First-principles data

the reaction Ni(EtCp)* + O* → Ni* + cyclo[C(CH2CH3)(O)CHCHCHCH]* on Ni(111) was studied in RPBE//rev-vdW-DF2 (remark: this method puts whole depositions too far uphill), where its energy change of the surface reaction, each species adsorbed on its own equals 1.81 eV.

the dissociation of adsorbed MoOBr into adsorbed MoBr and O on Mo(111) was studied in optB88-vdW//rev-vdW-DF2 (remark: this method puts whole depositions too far uphill), where its energy change of the surface reaction, each species adsorbed on its own equals 0.12 eV.